DFT results

With r2SCAN, we obtain for Rb2ReCl6 (space group Fm-3m) a max. atomic spin moment ms of 2.488 μ_B and a median of the optical transition energies of 9.362 eV. With r²SCAN+D3(BJ), we obtain for C6H14Cl4CoN2 (space group P21/c) an a of 9.347 Å, a unit cell dimension b of 6.663 Å, a c-axis lattice parameter of 18.14 Å, a density of 1.855 g/cm^3, a nearest-neighbor distance averaged over all atoms of 1.295 Å and a lattice parameter β (conventional cell) of 93.32 degrees. With TM, we obtain for arsenopyrite-type iridium pernitride (-1.5% biaxial strain parallel to (100)) a theoretical direct band gap of 0.990 eV. With PBEsol, we obtain for Ru3PtPdNi7 (space group Fmmm) an atomic volume of 11.9 Å³/atom. Calculations on Mo2CrMn (space group Fm-3m) with r2SCAN yield a second-order elastic constant C44 of 99.49 GPa, a VRH Poisson's ratio of 0.323, a longitudinal sound velocity vl (polycrystalline) of 6.748 km s⁻¹, a transverse wave speed cT in a polycrystalline solid of 3.448 km s⁻¹ and a Debye temperature derived from elastic moduli of 485.2 K. With WC, we obtain for LuNbCo4 (space group No. 216) a mean density of states in a window of roughly ±0.2 eV centred on EF of 1.304 states/eV per atom. With EV93, we obtain for RaCr2Bi2 (space group No. 139) (+2% biaxial (110) strain at constant perpendicular cell length) a mean density of states in a window of roughly ±0.2 eV centred on EF of 0.591 states/eV per atom and a max. atomic spin moment ms of 3.604 μ_B. With AM05, we obtain for Mg2ScMoO6 (space group No. 12) (remark: doubtful: it includes the strain energy of another functional's geometry) a formation enthalpy of -2.58 eV/atom. Calculations on NbWMo4 (space group No. 65) with HSE06 yield a Debye temperature derived from elastic moduli of 450.1 K. Calculations on Sr2Cu2ZnO2Se2 (space group No. 139) with MACE-MPA-0 (machine-learned potential) yield a formation enthalpy of -1.47 eV/atom. With HSE06, we obtain for Li2MnCl4 (space group No. 82) an electron band mass of 0.47 mₑ. Calculations on Rb3SbF6 (space group No. 146) with MS-PBEl yield an electron band mass of 1.98 mₑ.